| crystal | symmetry | theory | barrier to sliding [meV/Å²] | barrier to sliding, at the harder gap if there are two [meV/Å²] |
|---|---|---|---|---|
| SiSeS | P21/c | r2SCAN+D4 | 1.21 | 1.21 |
| AlAsO3 | R-3 | r2SCAN+rVV10 | 2.29 | 2.29 |
| V3SCl7 | P3m1 | r2SCAN+rVV10 | 1.40 | 1.40 |
| BiGeTe3 | R-3 | r2SCAN+D4 | 1.65 | 1.65 |
| InSbTe3 | Cmc21 | r2SCAN+rVV10 | 2.72 | 2.72 |